Calculated properties

crystal; symmetry; case; theory; remark; result
M-type gadolinium orthotantalate; -; Ti dopant on a Gd site, substitution level 1/4; HSE; doubtful; calculated max. energy gap near EF 2.732 eV
Ag5In2Sn2; P-1; -; GGA-PBEsol; -; "a-axis length 3.098 angstrom; cell length b 5.406 angstrom; c-axis lattice parameter 11.51 angstrom; mass per unit volume 9.240 g/cc; average nearest-neighbour interatomic distance 2.855 angstrom; shortest interatomic distance 2.842 angstrom"
BaSr4O5; C2/m; -; HISS; -; calculated electronic band gap 5.10 eV
vanadium(II) sulfide (VS); P-6m2; (11-20) slab, 9.3 Å thick; MACE-MPA-0 (machine-learned potential); -; γ_surf 0.92 J/m²